Computed values

Crystal & Space group & System & Theory & Volume per atom [Å³/atom] \\
\hline
Cu$_{2}$Sc$_{4}$AsPSe$_{4}$ & C222 & - & DFT-r2SCAN & 25.2 \\
Sr3Al2O6 & I4/mmm & +1.2% biaxial strain in the (100) plane & rigid-ion Morse (force field) & 13.1 \\
Ag$_{2}$AlBSe$_{4}$ & I$\bar{4}$ & - & DFT-r2SCAN & 21.8 \\
NiPd$_{4}$In & Cmmm & - & DFT-r2SCAN & 15.0 \\